Computed values

1. threefold-coordinated Ga atom with one dangling bond and three N neighbours, near the interface between Al2SiO5 and GaN(0001), 0.9 Å into the GaN from interface 1, the Ga face, (0001), of GaN against Al2SiO5, total charge +1, reaction: Ga-H + H on an anion → bare Ga + H2: HISS (remark: one path at one site in one model; the reactants have a lower arrangement; not checked against measurements) energy of the initial state relative to the neutral dangling bond alone, H2 in the gas and a hole at the valence edge of GaN -2.92 eV